DFT results

According to PBEsol, tetragonal tin manganese oxide Sn2MnO4 (No. 135) (remark: not the ground state) has a net moment of 0.42 μB/atom. At the LDA level, orthorhombic IrCoTa2Zr2Si4 (No. 21) shows a net moment of 0.09 μB/atom.